DFT results

[RPBE] Ag1 Mn1 (Pm-3m) (remark: not the ground state): net magnetization = 2.09 μ_B/atom
[DFT (PBE)] tetragonal zirconium oxide sulfide (P4/nmm), +1.5% isotropic strain within the (001) plane (remark: without LO-TO splitting): highest phonon wavenumber at q = 0 (without LO–TO splitting) = 529 cm⁻¹
[rev-vdW-DF2] boron monoarsenide (P63/mmc), +3% biaxial (0001) strain at constant perpendicular cell length: average nearest-neighbor distance ⟨d_NN⟩ = 2.015 angstrom, min. B–1NN distance = 2.015 angstrom, longest B–X distance (X = first-shell neighbor) = 2.015 angstrom
[DFT (r2SCAN)] Al1 Ga1 N2 (P3m1), +0.8% isotropic strain within the (0001) plane: computed band gap E_g = 3.03 eV
[CHGNet 0.3.0+D3(BJ) (machine-learned potential)] Mg2 O3 Zn1 (Immm), +1.5% isotropic strain within the (001) plane: volume = 9.7 Å^3/atom
[DFT (LDA)] O6 Pb1 Sn1 Sr1 Ti1 (Pmm2), +3% biaxial (001) strain at constant perpendicular cell length: harmonic mean of the directional hole effective masses = 0.757 m0, average in-plane stress (tensile positive) = 10.16 GPa
[DFT (PBEsol)] Ge1 Si3 Ta1 W3 (Pmm2), -0.8% isotropic strain within the (100) plane: a-axis lattice constant = 2.755 angstrom, unit-cell parameter b = 4.805 angstrom, lattice parameter c = 8.977 angstrom, density = 12.43 g/cc, average nearest-neighbor distance ⟨d_NN⟩ = 2.599 angstrom, min. Ta–1NN distance = 2.659 angstrom
[DFT (PBEsol)] C1 N2 Nb3 Ru1 (I4mm), at 6 GPa: volume = 11.4 Å^3/atom
[DFT (PBEsol)] Ca1 In1 P2 Rb1 (P-4m2), +2.4% biaxial (001) strain at constant perpendicular cell length: average nearest-neighbor distance ⟨d_NN⟩ = 2.890 angstrom, min. P–1NN distance = 2.754 angstrom, longest P–X distance (X = first-shell neighbor) = 2.754 angstrom
[Stillinger-Weber (force field)] Cd1 Hg1 S1 Se1 (P3m1), +1.6% axial strain in the [0001] direction: volume = 26.6 Å^3/atom
[DFT (PBE)] Ba1 F3 In1 (Pm-3m), in the unit cell of LiBaF3: average nearest-neighbor distance ⟨d_NN⟩ = 2.182 angstrom, average In-site bond length (6 nearest neighbors) = 2.015 angstrom
[DFT (PBE)] Mo1 O6 W1 (P4mm), at 9 GPa (remark: without LO-TO splitting): highest phonon wavenumber at q = 0 (without LO–TO splitting) = 1054 cm⁻¹